Formula, System, Method, Remark, Energy of the initial state relative to the neutral site alone and H2 in the gas [eV], Energy of the transition state relative to the neutral site alone and H2 in the gas [eV], Energy of the final state relative to the neutral site alone and H2 in the gas [eV]
an O vacancy near the interface of SiO2 on 4H-SiC(11-20), "5.0 Å into the amorphous SiO2 from interface 1, total charge 0, reaction: Si-Si + H2 → Si-H + H-Si", r2SCAN+rVV10, one path at one site in one model; not checked against measurements, 0.02, 1.90, -1.07